DFT results

Task: estimate the WC result for an ordered In$_{0.5}$Ga$_{0.5}$N(11$\bar{2}$0) slab [P3m1] (10.1-Å-thick slab).
Answer: VBM depth below vacuum 5.36 eV

Q: What does DFT (PBEsol) give for Li6CdBr8 [Fm-3m]?
A: The G$_{Hill}$ is 15.70 GPa, the E$_{Hill}$ is 39.05 GPa, the elastic constant C$_{11}$ is 43.89 GPa, the elastic constant C$_{12}$ is 16.17 GPa, the elastic constant C$_{44}$ is 17.06 GPa and the ω$_{max}$(Γ) of the simulation cell is 354.0 cm-1.